Sr$_{3}$Ni$_{2}$Ga$_{9}$ [Immm], (130) slab, spin polarisation off by r2SCAN+rVV10 => workfunction 3.65 eV